Ca6SiGeO2 [Fm-3m] | DFT (r2SCAN) | highest Γ-point phonon frequency of the simulation cell 398.1 1/cm
tetragonal CuTaAl6 [P4/mmm, No. 123] | DFT (r2SCAN) | electron-phonon resistivity at 300 K 25.2 uOhm cm
In2GaP3 [P3m1] | hybrid DFT (HSE06) | average volume per atom 23.9 A^3/atom
rhombohedral AlGaN2 [R3m, No. 160], under biaxial strain of -1.6% in the (0001) plane | PET-OMAD-S+D3(BJ) (machine-learned potential) | average volume per atom 10.5 A^3/atom